Computed values

DFT (LDA) run on SnMgPbSe₃ (P3m1, No. 156) (remark: doubtful: it includes the strain energy of another functional's geometry) finished: formation enthalpy = -0.70 eV/atom
DFT-r2SCAN run on ordered YSn₀.₅Ge₀.₅ (Amm2, No. 38), superlattice with a 1 + 1 repeat finished: D(E) averaged from about 0.4 eV below to about 0.4 eV above EF = 0.484 states/eV per atom
v2-sregTM run on Rh₂IrCoMo₂Ta₂ (Pmmm, No. 47), superlattice with a 2 + 2 repeat finished: D(E) averaged from about 0.4 eV below to about 0.4 eV above EF = 0.836 states/eV per atom
MACE-MPA-0 (machine-learned potential) run on LaNi (P63/mmc) finished: volume = 23.4 A^3/atom
DFT-PBEsol run on ordered Mo₃Mg₀.₅Cd₀.₅ (Pm-3, No. 200), superlattice with a 1 + 1 repeat finished: arithmetic mean of the Voigt and Reuss shear moduli = 85.06 GPa, Young's modulus (Voigt–Reuss–Hill average) = 225.3 GPa, max. Γ phonon freq. (computed cell) = 359.7 cm⁻¹, VRH Poisson's ratio = 0.325, polycrystalline longitudinal sound velocity = 5.904 km/s, transverse sound velocity vt of the polycrystalline aggregate = 3.009 km/s
vdW-DF-cx run on Hf₆GeBi₂ (P-6, No. 174) finished: D(E) averaged from about 0.4 eV below to about 0.4 eV above EF = 0.684 states/eV per atom
DFT (LDA) run on MnCo3Al2Ga2 (P4mm), 2 + 2 superlattice finished: magnetic moment per atom = 0.21 μB/atom
DFT-r2SCAN run on MnCoPtGa (F-43m) (remark: doubtful: it includes the strain energy of another functional's geometry) finished: formation enthalpy = -0.55 eV/atom
EAM (force field) run on AuAg (Pmma, No. 51), superlattice with a 3 + 3 repeat finished: volume = 17.0 A^3/atom
MGGAC run on Ni₃CoS₄ (P-43m, No. 215) finished: calculated bandgap energy = 0.00 eV
BEEF-vdW run on CrHfZrSe (Pmma, No. 51), superlattice with a 2 + 2 repeat (remark: doubtful: it includes the strain energy of another functional's geometry) finished: formation enthalpy = -0.28 eV/atom
DFT-r2SCAN run on NiTaP (Pnma, No. 62) finished: theoretical density = 11.74 g/cc, ⟨dNN⟩ = 2.371 Å, unit cell dimension a = 6.085 Å, b = 3.561 Å, lattice parameter c = 7.063 Å, Ni–neighbour distance averaged over the 12 closest atoms = 2.622 Å
DFT-HSE06 run on GaAlAgS₃Br (Pm, No. 6), superlattice with a 2 + 2 repeat finished: formation enthalpy = -0.88 eV/atom
DFT-PBEsol run on AlCoSi (P4/nmm, No. 129) finished: formation enthalpy = -0.52 eV/atom
r2SCAN+rVV10 run on GaYGe₂ (P4/mmm, No. 123) (remark: doubtful: it includes the strain energy of another functional's geometry) finished: formation enthalpy = -0.47 eV/atom
r2SCAN+D3(BJ) run on ordered InSe₀.₅S₀.₅ (P4/mmm, No. 123), superlattice with a 1 + 1 repeat finished: D(E) averaged from about 0.4 eV below to about 0.4 eV above EF = 0.412 states/eV per atom